Relaxed structures from a DFT study of Mg on Al's site next to a vacancy of Al in LaAlO3 (R-3c)

They can include metastable forms, forms that only their symmetry keeps from distorting, and reference structures, such as a clean host or a free molecule. Many lattices were held, and may come from another functional. Learned potentials proposed many of the starting structures, and made any amorphous part.

A supercell with the defect (30 Al, 32 La, 1 Mg and 96 O atoms, charge -2), relaxed in r2SCAN:
159
Lattice="0 0 -13.1112 0 -12.3987 4.3704 -10.7376 6.1994 4.3704" pbc="T T T"
La -0.07 -3.116 -11.948
O -1.806 -0.257 -11.287
O -2.672 0.031 -10.103
La -0.002 -9.313 -9.815
O -1.23 -7.13 -9.819
O -0.119 -4.68 -9.833
O -6.612 2.188 -9.816
La -8.064 4.642 -9.82
O -4.04 -2.478 -9.741
O -1.098 -2.242 -9.723
O -4.049 0.777 -7.859
La -2.667 -1.604 -7.81
O -1.442 -8.642 -7.658
La -0.018 -6.203 -7.657
O -6.781 0.604 -7.666
O -1.416 0.591 -7.694
La -5.366 3.068 -7.681
O -2.523 -6.217 -7.603
O -4.128 -4.054 -7.623
O -1.407 -3.772 -7.627
O -5.239 -1.604 -7.588
O -7.857 3.065 -7.62
O -9.54 5.185 -7.518
Al -2.684 -4.65 -6.555
Al -5.35 -0.032 -6.605
Al -10.728 -0.022 -6.55
Al -8.042 4.623 -6.534
O -5.467 1.573 -5.573
O -3.915 -9.898 -5.486
O -5.541 -7.735 -5.488
La -2.676 -7.712 -5.469
O -0.165 -7.715 -5.486
O -6.591 -5.246 -5.473
O -8.239 -3.09 -5.494
La -5.358 -3.095 -5.472
O -2.845 -3.081 -5.495
O -9.293 -0.636 -5.463
O -3.935 -0.602 -5.483
La -8.03 1.522 -5.479
La -2.68 1.529 -5.46
O -1.232 -10.135 -5.408
O -3.928 -5.564 -5.428
O -1.264 -5.27 -5.439
La -0.022 -3.091 -5.446
O -6.62 -0.89 -5.444
O -1.251 -0.889 -5.432
La -10.696 6.159 -5.402
O -9.182 3.69 -5.348
Al -2.622 -10.773 -4.385
Mg -10.696 -6.16 -4.367
Al -5.378 -6.201 -4.373
Al -0.003 -6.194 -4.368
Al -8.054 -1.555 -4.375
Al -2.689 -1.55 -4.382
Al -10.668 3.067 -4.321
O -4.14 -7.163 -3.284
O -6.842 -6.841 -3.323
O -1.453 -6.845 -3.292
La -8.071 -4.652 -3.275
O -5.212 -4.685 -3.251
La -2.692 -4.633 -3.277
O -6.81 -2.519 -3.324
O -1.434 -2.488 -3.301
O -9.478 -2.159 -3.277
O -4.131 -2.201 -3.322
O -7.871 -0.02 -3.261
La -5.365 -0.007 -3.303
O -2.547 -0.012 -3.268
O -4.12 2.167 -3.319
O -6.797 2.452 -3.333
O -2.54 -9.334 -3.225
O -10.526 -4.571 -3.231
La -0.043 -0.009 -3.238
O -9.48 2.127 -3.245
O -10.508 4.617 -3.178
Al -2.698 -7.753 -2.175
Al -10.732 -3.086 -2.169
Al -5.391 -3.101 -2.206
Al -0.044 -3.112 -2.154
Al -8.067 1.542 -2.186
Al -2.722 1.551 -2.196
Al -10.731 6.191 -2.159
O -1.268 -4.136 -1.175
O -5.591 -1.503 -1.206
O -0.189 -10.827 -1.126
O -3.909 -8.663 -1.065
O -6.561 -8.354 -1.123
O -1.251 -8.36 -1.08
O -8.175 -6.186 -1.089
La -5.383 -6.178 -1.091
O -2.891 -6.207 -1.112
O -6.63 -3.992 -1.087
O -3.963 -3.711 -1.118
La -8.064 -1.554 -1.096
O -9.303 0.629 -1.068
O -4.023 0.703 -1.125
O -6.659 0.973 -1.106
O -8.237 3.132 -1.102
O -9.297 -3.696 -1.048
O -0.335 -1.642 -0.996
La -2.781 -1.54 -0.946
Al -5.445 0.034 -0.057
Al -5.346 -9.291 -0.031
Al -0.002 -9.307 0.006
Al -2.675 -4.679 -0.042
Al -8.025 -4.631 0.017
O -2.459 -3.184 0.979
O -4.29 -0.893 0.973
O -6.887 -0.611 1.032
O -1.433 -9.96 1.087
O -5.198 -7.762 1.115
La -8.025 -7.742 1.107
La -2.684 -7.74 1.1
O -6.783 -5.583 1.09
O -1.407 -5.624 1.072
O -9.458 -5.291 1.113
O -4.112 -5.281 1.07
La -10.722 -3.099 1.1
O -7.877 -3.107 1.126
La -5.271 -3.038 1.134
O -9.524 -0.95 1.104
O -10.549 1.549 1.088
La -8.07 1.562 1.104
O -5.269 1.578 1.089
O -6.829 3.732 1.101
O -9.508 4.056 1.144
Al -5.353 -6.177 2.187
Al -8.067 -1.548 2.178
Al -5.4 3.112 2.182
La -5.269 -0.1 3.137
O -2.887 -9.236 3.225
La -2.67 -4.437 3.189
O -8.232 0.017 3.248
O -1.389 -11.463 3.336
La -5.395 -9.281 3.253
O -6.618 -7.12 3.279
O -9.314 -6.788 3.337
O -3.923 -6.758 3.275
La -8.053 -4.646 3.275
O -5.571 -4.646 3.272
O -9.313 -2.463 3.296
O -6.65 -2.143 3.28
La -10.727 -0.008 3.282
O -9.312 2.482 3.291
Al -2.69 -7.683 4.344
Al -8.063 -7.727 4.389
Al -5.401 -3.113 4.393
Al -8.04 1.54 4.365
La -2.773 -10.703 5.397
O -4.138 -8.377 5.422
La -5.356 -6.19 5.447
O -9.497 -4.061 5.442
O -6.823 -3.734 5.441
O -7.834 -6.201 5.459
O -10.56 -1.589 5.493
La -8.046 -1.541 5.454
O -9.468 0.89 5.454
Al -8.042 -4.658 6.538
O -9.238 -5.587 7.596
